First-principles data

## MnGeTe2 [I41/amd]
r2SCAN+rVV10, averaged at 300 K results
average hole effective mass: 0.23 m₀